* SrCaAl2O5 (Cm): N12 (remark: doubtful) hole conductivity effective mass (directional harmonic mean) 1.421 mₑ
* 1T-PtSe2 (P-3m1), neutral N interstitial, 27-atom cell: r2SCAN+D3(BJ)-ATM mean density of states in a window of roughly ±0.4 eV centred on EF 0.218 states/eV per atom
* CrB-type SrGe: HSE06 hybrid DFT mean density of states in a window of roughly ±0.4 eV centred on EF 0.284 states/eV per atom
* Ti5C4O (R-3m), neutral C vacancy (site 2 of 2), 40-atom cell, from the pure elements: DFT-LDA (remark: doubtful: it includes the strain energy of another functional's geometry) formation energy E_f 0.8 eV
* Y4CNO2 (I4/mmm), neutral nitrogen-on-carbon antisite defect (NC), periodic cell with 32 atoms: DFT-LDA mean density of states in a window of roughly ±0.4 eV centred on EF 0.216 states/eV per atom
* MgZn2S3 (Pmn21), antimony-for-sulfur substitution (SbS) (next to 1 Mg and 3 Zn), sublattice concentration 1/12: r2SCAN meta-GGA a-axis length 3.854 Å, b 11.77 Å, c-axis lattice parameter 5.625 Å, average bond length at the dopant site (4 nearest neighbors) 2.611 Å, relative variation of the volume per atom 3.420 %
* Zr2CuP (Amm2): HSE06 hybrid DFT mean density of states in a window of roughly ±0.4 eV centred on EF 0.449 states/eV per atom
* Sc6Ga2N (Fm-3m), (1 1 1) face, thickness t = 5.0 Å: r2SCAN meta-GGA electron work function 4.0 eV
* BiSb3S8 (Cm): r2SCAN+D3(BJ) calculated energy band gap 1.3 eV
* ZnGa2SeTe3 (P1): PET-OMat-S (machine-learned potential) E_f -0.4 eV per atom
* Li2O (P42/mnm), (0 0 1) face, thickness t = 12.2 Å: DFT-LDA electron affinity χ 2.0 eV
* Ti3Zn2O (P4132), (0 0 1) face, thickness t = 5.1 Å: PBEsol+DMFT largest lasting magnetic moment of any d shell in the paramagnetic regime 0.645 μB, largest instantaneous d-electron local moment 1.757 μB, quasiparticle mass enhancement 1/Z 1.473
* Sc4AuSe3 (P2/c), (1 1 0) face, thickness t = 9.8 Å: HISS electron work function 3.2 eV
* Ti3TaNb2Ru6 (P-3m1), (10-10) surface, 3.8 Å film: HSE06 hybrid DFT (remark: doubtful: it includes the strain energy of another functional's geometry) E_surf 2.8 J/m²
* Fe8Al (I4/mmm): PBEsol+DMFT largest lasting magnetic moment of any d shell in the paramagnetic regime 2.029 μB, largest instantaneous d-electron local moment 2.472 μB
* Zr4RhCo (I422), Hf substituting for Zr, 1 in 16: DFT-LDA (remark: doubtful: it includes the strain energy of another functional's geometry) energy of substitution 0.0 eV
* Pb3S2Se (Immm), (1 0 0) face, thickness t = 6.3 Å: r2SCAN meta-GGA calculated energy band gap 0.0 eV
* Pt3PdNi4 (P4mm), Cu substituting for Ni (site 2 of 4), 25% Cu: r2SCAN meta-GGA mean density of states in a window of roughly ±0.4 eV centred on EF 0.923 states/eV per atom, spin polarization around the Fermi energy -49.53 %, net μ_spin per cell 3.637 μB, maximum local spin moment 1.010 μB
* Ca2MnBiO6 (C2/m), (0 1 0) face, thickness t = 8.3 Å: DFT (PBEsol) (remark: not the ground state) total magnetic moment per atom 0.2 Bohr magnetons per atom
* La4RuAu (C2/c): vdW-DF2 (remark: doubtful: it includes the strain energy of another functional's geometry) E_f -0.4 eV per atom
* Ba2MgAsSb, (100) film, about 10 Å thick (on the ordered crystal's own axes): vdW-DF3-opt2 electron affinity χ 3.1 eV
* rhombohedral InSe, iron-for-selenium substitution (FeSe) (site 1 of 2), sublattice concentration 1/14: TASK net μ_spin per cell 4 μB, maximum local spin moment 3.448 μB
* NiCu4Ag2Zn (P4/mmm): DFT (PBEsol) mean density of states in a window of roughly ±0.4 eV centred on EF 0.369 states/eV per atom, mixing energy relative to NiCu6Zn and NiAg6Zn in the P4/mmm structure 54.24 meV per atom
* Hf5Zr2N2 (C2/m), (0 1 0) face, thickness t = 8.8 Å: HSE06 hybrid DFT electron work function 3.4 eV